First-principles data

Zr8Ru3Zn (P4/mmm, No. 123) was studied in DFT (PBEsol), where its lowest optical phonon at the zone centre (negative if imaginary) equals 43.83 cm⁻¹. C8H7BrO2Ru (P-1, No. 2) (pressure: 2 GPa) was studied in r2SCAN+D3(BJ), where its lowest optical phonon at the zone centre (negative if imaginary) equals 50.44 cm⁻¹. Within r2SCAN meta-GGA, ZnFe3S4 (P-43m, No. 215) (remark: not the ground state; doubtful) is found to have a lowest optical phonon at the zone centre (negative if imaginary) of 95.71 cm⁻¹. Hf4CrCN4 (I4mm, No. 107) was studied in SevenNet-l3i5 (machine-learned potential), where its lowest optical phonon at the zone centre (negative if imaginary) equals 68.45 cm⁻¹.